(110)-oriented tetragonal Sc2GaN3 surface (I4/mmm), d_slab = 8.8 Å by DFT-PBEsol → calculated lowest direct band-gap energy E_dir 1.043 eV